Calculated properties

MoWTe4, two-dimensional crystal by revPBE (remark: doubtful: it includes the strain energy of another functional's geometry) => E_mix (reference: MoTe2 and WTe2 sheets of the same type) -0.489 meV per atom
Mo2WTe6, sheet by HSE (remark: doubtful: it includes the strain energy of another functional's geometry) => E_mix (reference: MoTe2 and WTe2 sheets of the same type) -1.322 meV per atom
MoW3Te8, two-dimensional crystal by revPBE (remark: doubtful: it includes the strain energy of another functional's geometry) => E_mix (reference: MoTe2 and WTe2 sheets of the same type) -0.344 meV per atom